Simulation summary

At the OFR2 level, AuYSO (Cm) (remark: doubtful: it includes the strain energy of another functional's geometry) shows a ΔH_mix relative to YAuO2 (R-3m) and YAuS2 (R-3m) of 23.96 meV atom⁻¹.